Within scalar-relativistic PBE0, an isolated neutral Ga–Nb atom pair (ΔE = E_pair − ΣE_atom, lowest electronic state identified) (remark: not checked against measurements) is found to have a two-body interaction energy at 2.2 Å separation of -1.217 eV and a two-body interaction energy at 2.4 Å separation of -1.843 eV.
cyclo[CH2CH2CH2CH2CHCH]_ads → cyclo[CH2CH2CH2CHCHCH]_ads + H_ads at the molybdenum (111) surface was studied in optB88-vdW//rev-vdW-DF2 (remark: not checked against measurements), where its reaction energy for separately adsorbed reactants and products equals -0.29 eV.